First-principles data

K2HfCl2I4 (C2/m), +2.4% uniaxial strain along [001], other dimensions held / DFT-PBEsol / ⟨ε∞⟩ 3.895 / n∞ (orientational average) 1.974
Pb₂CdSnTe₄ (P4mm), -2.4% biaxial strain in the (110) plane / WC / theoretical E_gap 0.00 eV
GaAl₂B₂N₅ (Imm2) / DFT-r2SCAN / mass per unit volume 4.143 g cm⁻³ / ⟨dNN⟩ 1.756 Å / a 2.859 Å / cell parameter along the b axis 2.865 Å / unit-cell parameter c 21.07 Å / N-site bond length averaged over the 4 nearest neighbours 1.782 Å
CdTlAsSe (R3m) / PET-OMat-S+D3(BJ) (machine-learned potential) / formation energy -0.15 eV atom⁻¹
In4AsSb3 (Amm2) / DFT-PBEsol / average volume per atom 33.0 Å^3/atom
MnZnGa (P4/nmm) / HISS / N(E) within ~0.2 eV of EF 0.324 states/eV per atom / degree of spin polarisation around EF -20.81 % / largest local magnetic moment (spin contribution) 4.338 μ_B
Zr₄GaSnC₂ (P-6m2) / DFT-HSE06 / bulk modulus K 140 GPa
LaCu₂Ga₃ (P6/mmm) / PET-OMat-S (machine-learned potential) / Hill shear modulus 49.48 GPa / modulus of elasticity (Hill average) 123.7 GPa / elastic stiffness constant C11 134.0 GPa / elastic stiffness constant C12 45.84 GPa / elastic stiffness constant C13 54.62 GPa / elastic stiffness constant C33 170.3 GPa
TiZr₅C₃ (R3) / DFT-PBEsol / minimum optical phonon frequency ω_min at the Γ point (imaginary modes negative) 168.0 cm^-1 / phonon-limited basal-plane resistivity at 300 K 36.52 μΩ cm / phonon-limited resistivity along the c axis at 300 K 61.72 μΩ cm / electron-phonon interaction constant lambda 0.248 / electron mean free path at 300 K 6.088 nm
Sr₂PdPt (R3m), on the lattice of Sr2PdCu / PBEsol+DMFT / largest lasting magnetic moment of any d shell in the paramagnetic regime 0.033 μ_B / maximum instantaneous local moment of a d shell 0.556 μ_B / ratio of the quasiparticle effective mass to the band mass 1.012
KNaAsH (P3m1), on the lattice of KNaPH / DFT-PBEsol / minimum optical phonon frequency ω_min at the Γ point (imaginary modes negative) 63.17 cm^-1 / ⟨ε∞⟩ 5.524 / n∞ (orientational average) 2.350
Nd₂Ni₂Ga (Immm) / DFT-r2SCAN / formation energy -0.47 eV atom⁻¹